First-principles data

We ran SevenNet-l3i5 (machine-learned potential) on Sr3Ga2O6 (I4/mmm, no. 139) and found that its frequency of the lowest Γ-point optical mode (negative values denote imaginary frequencies) is 78.01 1/cm. When Co substituting for B in wurtzite BP (P63mc) (1 in 24) is calculated with r2SCAN+rVV10, the substitution energy is 2.7 eV. We ran HSE06 hybrid DFT on the (10-10) surface of RhZn2Al6 (P-62m) (18.4 Å film) (remark: doubtful: it includes the strain energy of another functional's geometry) and found that its surface energy γ is 0.9 J m-2. When the (100) facet of FeCoPtNi (I-4m2, no. 119) (3.7 Å thick film) is calculated with MS-B86bl (remark: doubtful: it includes the strain energy of another functional's geometry), the surface energy γ is 2.3 J m-2. We ran optB86b-vdW on a Bi substitutional on Sb in Mg8LaSb6 (R-3, no. 148) (sublattice concentration 1/12) (remark: doubtful: it includes the strain energy of another functional's geometry) and found that its substitution energy is 0.4 eV. When the (11-20) surface of Ga3N2P (P3m1) (5.1 Å film) is calculated with HSE12, the IP is 5.8 eV. We ran HISS on MgVRu2 (P4/mmm, no. 123) and found that its computed band gap is 0.0 eV. We ran BEEF-vdW on a P substitutional on C (site 1 of 4) in Si7C4Ge3 (P1, no. 1) (sublattice concentration 1/8) and found that its average DOS within approximately ±0.4 eV of the Fermi level is 0.185 states/eV per atom.